Calculated properties

With RPBE//rev-vdW-DF2, we obtain for the SiCl₃CH₃* fragmentation step giving CH₃* + SiCl₃* on an Ni(111) slab (remark: the path may rise further; only an estimate, as no saddle converged; further bonds break past the saddle; the reactant is unbound in this method, so this means little) an E_a from the adsorbed reactant of 0.78 eV.

Calculations on Ru(acac)(CO)* → Ru(CO)* + acac* on Ru(101̄5) (acac: acetylacetonate) with r2SCAN+rVV10//rev-vdW-DF2 (remark: the same calculation in rev-vdW-DF2 missed its lab check; the barrier may be too low, as DFT didn't follow the whole path) yield an E_a from the adsorbed reactant of 0.56 eV.

Calculations on the reaction Ta(NH)* → Ta* + NH* on N-terminated ε-TaN(10-11) with r2SCAN+rVV10//rev-vdW-DF2 (remark: the same calculation in rev-vdW-DF2 missed its lab check; the saddle has no imaginary mode on a rigid slab; the barrier may be far too high, as the path may not begin at the reactant's lowest pose) yield an E_a from the adsorbed reactant of 1.18 eV.

Calculations on the reaction Rh(cyclo[C(CHCH3)CHCHCHCH])* → Rh* + cyclo[C(CHCH3)CHCHCHCH]* on Rh(111) with r2SCAN+rVV10//rev-vdW-DF2 (remark: the same calculation in rev-vdW-DF2 missed its lab check; the slab's lower magnetic state isn't used) yield an E_a from the adsorbed reactant of 0.34 eV.

Calculations on the reaction Al(CH3CH(CH3)O)* → Al* + CH3CH(CH3)O* on Al-terminated γ-TiAl(110) with RPBE//rev-vdW-DF2 (remark: the saddle has no imaginary mode on a rigid slab) yield an E_a from the adsorbed reactant of 1.12 eV.

Calculations on the reaction CH3CCH* → CH3CC* + H* on Ni-terminated δ-Ni2Si(100) (axes b < a < c) with rev-vdW-DF2 (remark: this method missed its lab check) yield an E_a from the adsorbed reactant of 0.98 eV and an E_TS relative to the gas-phase reactant of -1.00 eV.

Calculations on NH* → H* + N* on Cu(111) with RPBE//rev-vdW-DF2 yield an E_a from the adsorbed reactant of 2.13 eV.

With optB88-vdW//rev-vdW-DF2, we obtain for *SiH₃CH₃ → *CH₃ + *SiH₃ on the Si-terminated (101̄2) facet of NbSi₂ (remark: the same calculation in rev-vdW-DF2 missed its lab check) an E_a from the adsorbed reactant of 1.29 eV and an E_TS relative to the gas-phase reactant of 0.59 eV.

With RPBE//rev-vdW-DF2, we obtain for BH₂OH* dissociation to BHOH* + H* at the (321) surface of molybdenum an E_a from the adsorbed reactant of 0.18 eV and an E_TS relative to the gas-phase reactant of -1.09 eV.

With rev-vdW-DF2, we obtain for surface decomposition of SiBrCl₃* to SiCl₃* + Br* on the Si termination of tetragonal-phase WSi₂(112) (remark: this method missed its lab check) an E_a from the adsorbed reactant of 0.39 eV and an E_TS relative to the gas-phase reactant of -0.06 eV.

Calculations on the adsorbed-state conversion of Ti(NH₃)Br₂ into Ti(HBr)(NH₂)Br on (100)-oriented TiN with nitrogen/titanium surface termination with optB88-vdW//rev-vdW-DF2 (remark: the same calculation in rev-vdW-DF2 missed its lab check) yield an E_a from the adsorbed reactant of 1.70 eV.

With RPBE//rev-vdW-DF2, we obtain for the dissociation of adsorbed SiI₃ into adsorbed SiI₂ and adsorbed I on the Ru/Si-terminated (110) surface of CsCl-type RuSi an E_a from the adsorbed reactant of 0.48 eV.

With RPBE//rev-vdW-DF2, we obtain for CH₃CH₂CH₂CH₃* dissociation to CH₃CH₂CH₂CH₂* + H* at the (0001) surface of cobalt (remark: the reactant is unbound in this method, so this means little) an E_a from the adsorbed reactant of 1.20 eV.

With optB88-vdW//rev-vdW-DF2, we obtain for the reaction Al(CH2CHCH2)(C2H5)* → Al(CH2CHCH2)* + C2H5* on Al/Ni-terminated NiAl(110) (remark: the same calculation in rev-vdW-DF2 missed its lab check) an E_a from the adsorbed reactant of 0.81 eV.

With r2SCAN+rVV10//rev-vdW-DF2, we obtain for the reaction EtCpH* → (EtCp)* + H* on Al-terminated RuAl(100) (EtCpH: 1-ethylcyclopentadiene) (remark: the same calculation in rev-vdW-DF2 missed its lab check) an E_a from the adsorbed reactant of 0.68 eV and an E_TS relative to the gas-phase reactant of -0.69 eV.

Calculations on surface decomposition of CH₃O* to HCHO* + H* on the Si termination of TaSi₂(101̄2) with rev-vdW-DF2 (remark: this method missed its lab check) yield an E_a from the adsorbed reactant of 1.55 eV.

With r2SCAN+rVV10//rev-vdW-DF2, we obtain for the loss of one H atom from adsorbed CH₂C to the Ir(111) surface, leaving CHC* and H*, at an oxygen precoverage of 7.8 atoms per nm² (1.03 nm² surface supercell) (remark: the same calculation in rev-vdW-DF2 missed its lab check on clean surfaces' barriers) an E_a from the adsorbed reactant of 1.91 eV, a reverse barrier height, E_b,rev, from products at infinite separation on the surface of 0.70 eV and a transition-state destabilization relative to the clean surface, both energies referenced to the gas (positive = less stable) of 1.48 eV.

With optB88-vdW//rev-vdW-DF2, we obtain for loss of one I atom from adsorbed TiI₄ to the surface, forming TiI₃* and I*, on Si-terminated TiSi₂ (C54) (111) (remark: the same calculation in rev-vdW-DF2 missed its lab check; the saddle has no imaginary mode on a rigid slab; the saddle is mainly another motion than the bond's breaking) an E_a from the adsorbed reactant of 0.02 eV and an E_TS relative to the gas-phase reactant of -1.42 eV.

Calculations on the reaction SiH3CH3* → SiH2CH3* + H* on W(110) with r2SCAN+rVV10//rev-vdW-DF2 (remark: the same calculation in rev-vdW-DF2 missed its lab check; it probably has a faster way to split) yield an E_a from the adsorbed reactant of 0.02 eV and an E_TS relative to the gas-phase reactant of -3.30 eV.

With optB88-vdW//rev-vdW-DF2, we obtain for the reaction C2H2* → 2 CH* on Si-terminated hexagonal MoSi2(10-11) (remark: the same calculation in rev-vdW-DF2 missed its lab check; a much lower path may exist) an E_a from the adsorbed reactant of 1.67 eV and an E_TS relative to the gas-phase reactant of -1.00 eV.

Calculations on SiH₃CH₂CHCH₂* → CH₂CHCH₂* + SiH₃* on Si-terminated RhSi(011) (MnP-type, b < a < c) with r2SCAN+rVV10//rev-vdW-DF2 (remark: the same calculation in rev-vdW-DF2 missed its lab check; it probably has a faster way to split) yield an E_a from the adsorbed reactant of 1.70 eV and an E_TS relative to the gas-phase reactant of 0.52 eV.

Calculations on the elementary step C₂H₅* → CH₃CH* + H* on the Si-terminated (011) surface of IrSi (axes b < a < c) with rev-vdW-DF2 (remark: this method missed its lab check) yield an E_a from the adsorbed reactant of 1.03 eV.

With r2SCAN+rVV10//rev-vdW-DF2, we obtain for the splitting of a C6 chain into CCCCC and a single carbon atom (all adsorbed) on the aluminum-terminated (110) face of Al₃Ti (chain-C6: a chain of bare carbon atoms) (remark: the same calculation in rev-vdW-DF2 missed its lab check; the barrier may be too low, as DFT didn't follow the whole path) an E_a from the adsorbed reactant of 1.43 eV.

Calculations on the reaction MoO2(NH)* → MoO2N* + H* on Mo/N-terminated β-Mo2N(001) with RPBE//rev-vdW-DF2 yield an E_a from the adsorbed reactant of 1.28 eV.